When Te8S [C2] is calculated with r2SCAN, the density is 5.53 g cm⁻³, the decomposition energy ΔE_d (compound minus competing phases) is 12 meV/atom and the E_coh is 2.33 eV/atom.
We ran HSE06 on LaNd2BiThO4Te [P4mm] and found that its density is 8.16 g cm⁻³ and its decomposition energy ΔE_d (compound minus competing phases) is 65 meV/atom.
When MnCuS2 [I-42d] is calculated with r2SCAN, the density is 4.00 g cm⁻³, the decomposition energy ΔE_d (compound minus competing phases) is 14 meV/atom, the E_coh is 3.95 eV/atom and the density of states at the Fermi level is 0.45 per eV per atom.
When Ca3MgC4O12 [P2_1] is calculated with r2SCAN, the density is 2.74 g cm⁻³ and the E_coh is 5.97 eV/atom.
We ran r2SCAN on MoBiN3 [C2/c] (no spin) and found that its density is 6.72 g cm⁻³ and its E_coh is 4.40 eV/atom.
When Zr2N [P4_2/mnm] is calculated with PBEsol, the density is 6.91 g cm⁻³, the decomposition energy ΔE_d (compound minus competing phases) is -32 meV/atom and the density of states at the Fermi level is 0.49 per eV per atom.
We ran r2SCAN on Hf3ScN4 [Pm-3m] and found that its density is 11.49 g cm⁻³, its decomposition energy ΔE_d (compound minus competing phases) is 7 meV/atom, its E_coh is 7.29 eV/atom and its density of states at the Fermi level is 0.26 per eV per atom.
When ReGe2 [C2/m] is calculated with r2SCAN, the density is 11.40 g cm⁻³, the E_coh is 5.07 eV/atom and the density of states at the Fermi level is 0.383 per eV per atom.
In experiments on GaAs (F-43m), the density is 5.31 g/cm³ (cubic, 298 K). We ran r2SCAN on zinc-blende gallium arsenide and found that its density is 5.28 g cm⁻³ and its decomposition energy ΔE_d (compound minus competing phases) is -453 meV/atom.
When AlCd4LiAs4 [P-42m] is calculated with r2SCAN, the density is 5.58 g cm⁻³, the decomposition energy ΔE_d (compound minus competing phases) is 125 meV/atom, the E_coh is 2.36 eV/atom and the density of states at the Fermi level is 0.11 per eV per atom.
When NdN (Fm-3m) is measured, the density is 7.69 g/cm³ (cubic, theoretical density). We ran r2SCAN on rock-salt neodymium nitride and found that its density is 7.67 g cm⁻³ and its decomposition energy ΔE_d (compound minus competing phases) is -257 meV/atom.
We ran r2SCAN on PtPd3Ca6O12 [P-1] and found that its density is 5.63 g cm⁻³, its decomposition energy ΔE_d (compound minus competing phases) is 47 meV/atom and its E_coh is 4.99 eV/atom.
We ran r²SCAN+rVV10 on ScNdTe6 [Pmmn] and found that its density is 6.66 g cm⁻³, its decomposition energy ΔE_d (compound minus competing phases) is 43 meV/atom and its density of states at the Fermi level is 0.25 per eV per atom.
We ran optB86b-vdW on Pd2Pt [P-3m1] and found that its density is 15.02 g cm⁻³, its decomposition energy ΔE_d (compound minus competing phases) is 11 meV/atom and its density of states at the Fermi level is 2.17 per eV per atom.
We ran r²SCAN+U on Cu3O4 [Cmmm] and found that its density is 4.85 g cm⁻³, its decomposition energy ΔE_d (compound minus competing phases) is 171 meV/atom and its density of states at the Fermi level is 0.17 per eV per atom.
We ran r²SCAN+rVV10 on NaAlTe2 [Ibam] and found that its density is 4.42 g cm⁻³, its decomposition energy ΔE_d (compound minus competing phases) is -5 meV/atom and its E_coh is 3.28 eV/atom.
When Zn5Ir [P3m1] is calculated with PBEsol, the density is 10.31 g cm⁻³, the decomposition energy ΔE_d (compound minus competing phases) is 17 meV/atom and the density of states at the Fermi level is 0.31 per eV per atom.
When MnCrSi4 [P6_222] is calculated with r2SCAN, the density is 5.25 g cm⁻³, the decomposition energy ΔE_d (compound minus competing phases) is 71 meV/atom, the E_coh is 4.41 eV/atom and the density of states at the Fermi level is 0.19 per eV per atom.
When Mg17Y2 [R-3m] is calculated with r2SCAN, the density is 2.16 g cm⁻³, the decomposition energy ΔE_d (compound minus competing phases) is 14 meV/atom, the E_coh is 1.99 eV/atom and the density of states at the Fermi level is 0.39 per eV per atom.
When Al2VTi3N2 [P3m1] is calculated with PBEsol, the density is 4.60 g cm⁻³, the decomposition energy ΔE_d (compound minus competing phases) is 11 meV/atom and the density of states at the Fermi level is 0.56 per eV per atom.
We ran r2SCAN on PtSi2 [Cmce] (no spin) and found that its density is 8.97 g cm⁻³, its E_coh is 5.40 eV/atom and its density of states at the Fermi level is 0.179 per eV per atom.
We ran r²SCAN+U on lithium chromate(V) (Li3CrO4) [P2/c] and found that its density is 3.45 g cm⁻³ and its decomposition energy ΔE_d (compound minus competing phases) is 70 meV/atom.
When Fe4Ba2OS5 [P2_1] is calculated with r2SCAN, the density is 4.18 g cm⁻³ and the E_coh is 4.70 eV/atom.
Experimentally, PbNb2O6 (phase not stated) has a density of 6.6 g/cm³ (298 K). We ran r2SCAN on lead metaniobate (PbNb2O6) [Pbcn] and found that its density is 6.59 g cm⁻³, its decomposition energy ΔE_d (compound minus competing phases) is 14 meV/atom and its E_coh is 6.23 eV/atom.
When Ni4GeTe2 [R-3m] is calculated with PBEsol, the density is 7.99 g cm⁻³, the decomposition energy ΔE_d (compound minus competing phases) is 37 meV/atom and the density of states at the Fermi level is 0.57 per eV per atom.
We ran r²SCAN+D4 on ZrAsTe [P4/nmm] and found that its density is 6.69 g cm⁻³, its decomposition energy ΔE_d (compound minus competing phases) is 39 meV/atom and its density of states at the Fermi level is 0.26 per eV per atom.
We ran r2SCAN on RaSiO3 [Pnma] and found that its density is 5.91 g cm⁻³, its decomposition energy ΔE_d (compound minus competing phases) is -8 meV/atom and its E_coh is 6.10 eV/atom.
In the lab, MgS (Fm-3m) shows a density of 2.68 g/cm³ (pycnometry). When rock-salt MgS [Fm-3m] is calculated with r²SCAN+U+rVV10, the density is 2.68 g cm⁻³.
When Hg2AsF6 [I4/mmm] is calculated with r²SCAN+rVV10, the density is 6.21 g cm⁻³, the decomposition energy ΔE_d (compound minus competing phases) is 190 meV/atom, the E_coh is 2.83 eV/atom and the density of states at the Fermi level is 0.25 per eV per atom.
We ran r2SCAN on BaIrSi3 [I4mm] and found that its density is 7.09 g cm⁻³, its decomposition energy ΔE_d (compound minus competing phases) is 66 meV/atom, its E_coh is 5.19 eV/atom and its density of states at the Fermi level is 0.34 per eV per atom.
When HfOS [P213] is calculated with r2SCAN, the density is 8.21 g cm⁻³, the decomposition energy ΔE_d (compound minus competing phases) is -4 meV/atom and the E_coh is 6.86 eV/atom.
When Ga4CdON4 [P3m1] (no spin) is calculated with r2SCAN, the density is 6.44 g cm⁻³ and the E_coh is 4.17 eV/atom.